Crystal, Case, Theory, Remark, Bader charge on the reacting O atom in the transition state [e], Bader charge on the reacting Ru atom in the transition state [e], Bader charge on the reacting C atom in the transition state [e]
amorphous SiO2 with 4.1 OH per 100 Å² of surface, "reaction Ru(tmm)(CO)3 → Ru(tmm)(CO)2* + CO (Ru(tmm)(CO)3 = tricarbonyl(trimethylenemethane)ruthenium) at a full inhibitor layer of (dimethylamino)trimethylsilane (bound by SiMe3(NMe2) + H* → SiC3H9* + C2H7N; 2.8 per nm²), less one molecule per cell,, 1.45 nm² cell", r²SCAN+rVV10, one patch of a glass that a learned potential made; the slab has a lower form, -1.46, 0.87, 1.15